With r²SCAN+rVV10, we obtain for the etch step Cl2(g) → Cl (held as an anion, near the surface but with no covalent bond to it) + Cl (on its neighbour Si and the site's own Si), with the surface's Si-Si (the named bond) parted (the first reaction of Cl2 near the Si-Si back bond of (*Si)2SiCl2; once the site has reacted with 1 Cl2) on Cl-terminated Si(111) with one Cl per top-layer Si atom (periodic surface cell, 1.15 nm² in area) (remark: this method missed its lab check on barriers; an adsorbed atom starts beneath the surface; another bond may react more easily; includes the strain of a crowded layer) an E(TS) − E(adsorbed state) of 1.25 eV, a transition-state energy vs. reactants at infinite separation of 1.05 eV, a reverse reaction barrier of 1.35 eV and an effective barrier, defined as the largest rise from any state to a later state of 1.25 eV.
Calculations on $\mathrm{N_{i}}$ diffusion in TiSi (space group Pnma) (along the [010] axis of maximum diffusivity) with r²SCAN + harmonic transition-state theory (remark: not checked against measurements) yield a log₁₀[D(100 °C)/(m² s⁻¹)] of -19.6, a log₁₀[D(400 °C)/(m² s⁻¹)] of -13.8, a log₁₀[D(800 °C)/(m² s⁻¹)] of -11.1, a diffusion activation energy Q (from the slope of the Arrhenius plot at 400 °C) of 0.96 eV and a common logarithm of the diffusion frequency factor D₀ in m²/s at 400 °C of -6.6.